Simulation summary

* the reaction Ru(CH3C(CH)C(CH2)CH3)* → Ru* + CH3C(CH)C(CH2)CH3* on Ru(0001): RPBE//rev-vdW-DF2 (remark: this method puts whole depositions too far uphill) reaction energy (each species adsorbed separately) -0.15 eV
* cyclo[C(CHCH)CHCHCHCHCH]* + O* → cyclo[C(CHCH)CCHCHCHCH]* + OH* on Mo(321): rev-vdW-DF2 (remark: not checked against measurements) reaction energy (each species adsorbed separately) 0.58 eV